M-phase (P21/c) ZrO₂ (100) film with 6 layers of metal ions and vacuum on both sides, with 1 adsorbed NH₃ per face in a 28 Å² surface unit cell by r2SCAN+rVV10 (remark: not checked against measurements) => cation layer 1–2 spacing change vs. bulk (layer 1 at surface, avg. of both sides) -1.5 %, cation layer 2–3 spacing change vs. bulk (layer 1 at surface, avg. of both sides) 0.2 %, cation layer 3–4 spacing change vs. bulk (layer 1 at surface, avg. of both sides) -0.3 %
gallium monoarsenide (space group F-43m, #216), As knock-on, primary knock-on atom with 4 bonds to Ga, given 22.6 eV of kinetic energy along [-0.2 -1 -0.57], 29° from head-on with a bonded neighbor, aimed 1.2 Å wide of the Ga atom 2.1 Å ahead, one 144-atom simulation at 0 K by r2SCAN molecular dynamics => PKA displacement magnitude Δr(t = 679.65 fs) 2.08 Å, PKA displacement magnitude Δr(t = 1012.28 fs) 2.50 Å
appearance of I⁺ from gaseous MgI(OH) under electron impact (co-products: Mg(OH) + 2 e⁻) by B2GP-PLYP-D3(BJ)//ωB97X-D3(BJ) (remark: not checked against measurements) => thermochemical onset at 0 K 13.69 eV
a-InGaZnO₄ (low density, 5.53 g/cc), O atom (bonded to 3 Ga; 2.42 Å from the defect) at an O vacancy holding two H (charge 0; as two H on metals; the missing O was bonded to 1 In, 1 Ga and 1 Zn; nearest metals Zn at 2.6 Å, In at 2.6 Å, Ga at 2.7 Å, Zn at 2.9 Å and Zn at 3.2 Å) by DFT-r2SCAN (remark: such values missed their lab check; a learned potential made the glass; the sign means little, as η is near 1) => ¹⁷O quadrupole coupling C_Q (eQV_zz/h) 4.58 MHz, asymmetry parameter of the nuclear quadrupole interaction 0.94
gas-phase dissociation Al(iPr)3⁻ → Al(iPr)2⁻ + iPr by ωB97M-V//ωB97X-D3(BJ) (remark: not checked against measurements) => dissociation energy at 0 K 2.10 eV
added Al atom in a-TiO₂, q = +3, midgap Fermi level, mean over the most stable site in each supercell by r2SCAN+rVV10 on r2SCAN geometries (remark: not checked against measurements; a learned potential made the glass) => solution energy referenced to bulk Al -6.88 eV, solution energy relative to a free Al atom -10.61 eV
amorphous indium gallium zinc oxide with an atomic ratio of In:Ga:Zn = 1:3:2, O atom (neighbours Ga at 1.92 Å (which has 4 O), Ga at 1.93 Å (4 O), In at 2.14 Å (5 O); 2.51 Å from the defect) at an O vacancy (charge +2; the missing O was bonded to 1 In and 3 Ga; nearest metals Ga at 2.2 Å, In at 2.3 Å, Ga at 2.5 Å, Ga at 2.6 Å and Ga at 3.0 Å) by r2SCAN with half a core hole (remark: such values missed their lab check; a learned potential made the glass) => O K-edge XAS onset shift vs. the same atom in the defect-free structure -0.44 eV, O K-edge absorption centroid shift relative to the same atom without the defect -0.06 eV
m-Hf₀.₅Zr₀.₅O₂ (P21/c), polar-phase (011) in-plane lattice, ε∥ = +1%, this phase in its lowest-energy epitaxial orientation, single quasirandom Hf₁₆Zr₁₆O₆₄ supercell by DFT-PBEsol (remark: not checked against measurements) => short lattice constant of the pseudocubic cell 4.989 Å, bpc (apc ≤ bpc ≤ cpc) 5.236 Å, longest pseudocubic lattice parameter 5.295 Å